compound	symmetry	functional	result
Rb3Cu3P2	R-3m	r2SCAN+rVV10	per-atom electron population of the occupied Rb(4p) states 6.0; rubidium 4p band centre (filled states only, valence band top at zero) -11.89 eV; per-atom electron population of the occupied Cu(3d) states 9.8; copper 3d band centre (filled states only, valence band top at zero) -2.01 eV; per-atom electron population of the occupied P(3p) states 4.5; phosphorus 3p band centre (filled states only, valence band top at zero) -2.00 eV
MnV5(PO4)6	P1	r2SCAN+U	per-atom electron population of the occupied Mn(3d) states 5.1; manganese 3d band centre (filled states only, valence band top at zero) -1.97 eV; per-atom electron population of the occupied V(3d) states 3.0; vanadium 3d band centre (filled states only, valence band top at zero) -2.92 eV; per-atom electron population of the occupied P(3p) states 1.0; phosphorus 3p band centre (filled states only, valence band top at zero) -6.85 eV
Cd4Te3S	Pmn21	r2SCAN+rVV10	per-atom electron population of the occupied S(3p) states 5.2; sulfur 3p band centre (filled states only, valence band top at zero) -2.70 eV
Ta2Pt3Zn	P4/mmm	r2SCAN	per-atom electron population of the occupied Ta(5d) states 4.0; band center ε_5d − E_F of occupied Ta states -2.94 eV; per-atom electron population of the occupied Pt(5d) states 9.0; band center ε_5d − E_F of occupied Pt states -4.30 eV; per-atom electron population of the occupied Zn(3d) states 10; band center ε_3d − E_F of occupied Zn states -7.73 eV
La2RuPd3Ge4	P-4m2	r2SCAN	per-atom electron population of the occupied La(5d) states 2.1; band center ε_5d − E_F of occupied La states -2.66 eV; per-atom electron population of the occupied La(4f) states 0.2; band center ε_4f − E_F of occupied La states -2.00 eV; per-atom electron population of the occupied Ru(4d) states 7.4; band center ε_4d − E_F of occupied Ru states -2.29 eV
C4H4N4O2	P21/c	r2SCAN+rVV10	per-atom electron population of the occupied N(2p) states 3.3; nitrogen 2p band centre (filled states only, valence band top at zero) -4.69 eV
La3Ni2Zn	P21/c	r2SCAN	per-atom electron population of the occupied La(5d) states 2.5; band center ε_5d − E_F of occupied La states -1.79 eV; per-atom electron population of the occupied La(4f) states 0.2; band center ε_4f − E_F of occupied La states -1.47 eV; per-atom electron population of the occupied Ni(3d) states 8.9; band center ε_3d − E_F of occupied Ni states -2.01 eV
Gd8CrTe13Cl	Cmc21	r2SCAN+rVV10	per-atom electron population of the occupied Gd(5d) states 1.9; per-atom electron population of the occupied Gd(4f) states 7.1; band center ε_4f − E_F of occupied Gd states -5.84 eV; per-atom electron population of the occupied Cr(3d) states 4.8; band center ε_3d − E_F of occupied Cr states -2.19 eV; per-atom electron population of the occupied Te(5s) states 1.7
V3Se2S2	C2/m	r2SCAN	per-atom electron population of the occupied V(3d) states 3.8; band center ε_3d − E_F of occupied V states -2.20 eV; per-atom electron population of the occupied Se(4p) states 4.7; band center ε_4p − E_F of occupied Se states -3.80 eV; per-atom electron population of the occupied S(3p) states 4.7; band center ε_3p − E_F of occupied S states -4.14 eV
Ba2Mg3In4Ga	P-4m2	r2SCAN	per-atom electron population of the occupied Ga(4s) states 1.2; band center ε_4s − E_F of occupied Ga states -6.11 eV; per-atom electron population of the occupied Ga(4p) states 2.4; band center ε_4p − E_F of occupied Ga states -2.64 eV
Li3CeBi2Se6	C2/m	r2SCAN	per-atom electron population of the occupied Se(4p) states 4.8; selenium 4p band centre (filled states only, valence band top at zero) -2.85 eV
Rb2SrSnO4	I-4	r2SCAN	per-atom electron population of the occupied Rb(4p) states 6.0; rubidium 4p band centre (filled states only, valence band top at zero) -9.41 eV; per-atom electron population of the occupied Sn(5s) states 0.7; tin 5s band centre (filled states only, valence band top at zero) -4.69 eV; per-atom electron population of the occupied Sn(5p) states 1.0; tin 5p band centre (filled states only, valence band top at zero) -2.05 eV